Computed values

Calculations on HfTiMoAu [P4mm] with r2SCAN meta-GGA yield an Au-site V$_{zz}$ of -25.2 ×10²¹ V/m², an asymmetry parameter η of the Au EFG tensor of 0.00, an unsigned quadrupole coupling constant (QCC) of Au of 333 MHz and an Au NQR frequency ν$_{NQR}$ (highest line) of 166 MHz.
Calculations on AuPd$_6$Sb$_2$ [C2/m, No. 12] with r2SCAN meta-GGA yield an Au-site V$_{zz}$ of 9.92 ×10²¹ V/m², an asymmetry parameter η of the Au EFG tensor of 0.88, an unsigned quadrupole coupling constant (QCC) of Au of 131 MHz and an Au NQR frequency ν$_{NQR}$ (highest line) of 73.6 MHz.
Calculations on OsLiRbBr$_6$ [P312, No. 149] with r2SCAN+rVV10 yield an Os-site V$_{zz}$ of -37.7 ×10²¹ V/m², an asymmetry parameter η of the Os EFG tensor of 0.00, an unsigned quadrupole coupling constant (QCC) of Os of 784 MHz and an Os NQR frequency ν$_{NQR}$ (highest line) of 392 MHz.
Calculations on Cl6HIr [C2/m] with r2SCAN+rVV10 yield an Ir-site V$_{zz}$ of -18.5 ×10²¹ V/m², an asymmetry parameter η of the Ir EFG tensor of 0.71, an unsigned quadrupole coupling constant (QCC) of Ir of 365 MHz and an Ir NQR frequency ν$_{NQR}$ (highest line) of 197 MHz.